Computed values

| Formula | Space group | System | Functional | Remark | Formation enthalpy [eV/atom] |
|---|---|---|---|---|---|
| Ag3AuCsRbSb2 | Cm, no. 8 | - | N12 | doubtful: it includes the strain energy of another functional's geometry | -0.10 |
| AsBi5 | Cm | - | HSE06+D3(BJ) | - | 0.08 |
| AlAs2In3Sb2 | P3m1, no. 156 | - | rev-vdW-DF2 | - | -0.13 |
| PbSiSn2 | P-6m2, no. 187 | - | hybrid DFT (HSE06) | - | 0.23 |
| Mo3V6W2Zn | Immm, no. 71 | - | hybrid DFT (HSE06) | - | -0.08 |
| Al4Co3Ru | P4/mmm, no. 123 | - | SCAN | doubtful: it includes the strain energy of another functional's geometry | -0.69 |
| ordered MgTe0.5Se0.5 | P4/nmm, no. 129 | 4 + 4 superlattice | DFT (r2SCAN) | - | -1.19 |
| InGa3PSb3 | Pmm2 | - | vdW-DF3-opt1 | - | -0.14 |